First-principles data

DFT (r2SCAN) gives CsMnS<sub>3</sub>Ti in P-1 an effective density of valence states at 300 K of 4.2e+20 per cm³, a distance to the next valence band of its spin of 0.07 eV and a distance to the valence top of the other spin of 0.05 eV.
DFT (r2SCAN) predicts that BaHLi<sub>2</sub>P in Cmcm has an electrons per atom (filled shells, Ba 5p) of 6.0, a band centre from the valence band top (filled shells, Ba 5p) of -13.37 eV, an electrons per atom (filled shells, P 3p) of 5.0, a band centre from the valence band top (filled shells, P 3p) of -1.35 eV, an electrons per atom (filled shells, H 1s) of 1.6 and a band centre from the valence band top (filled shells, H 1s) of -3.40 eV.
DFT (r2SCAN) gives Ir<sub>3</sub>O<sub>8</sub>Ru in Immm a resistivity times mean free path along worst axis of 19.5 ×10⁻¹⁶ Ω m² and a spin polarisation of current of 31 %.
hybrid DFT (HSE06) predicts that C4H6CoO6 in P21/c has a theoretical band gap of 4.76 eV.